DFT results

* MgZrAs₂Se₆ (P2₁/c): r²SCAN+rVV10 D_calc 5.08 g/cm^3, E_compound − E_competing phases 34 meV/atom, cohesive energy 3.82 eV/atom